[HSE] 6R-PbI2 [R-3m]: computed electronic band gap = 2.95 eV; vs observed: PbI2 (hexagonal, P-3m1): band gap 2.3 eV (300 K, direct)
[r2SCAN+rVV10] CsClF2 [P4/mmm]: E_form = -1.87 eV per atom
[HSE] Ba3Ir2H12 [P-3m1]: computed direct band gap = 4.49 eV
[r²SCAN] CsNi3HgS2 [R-3m]: energy above the convex hull of competing phases = 45 meV/atom, Fermi-level density of states = 0.43 per eV per atom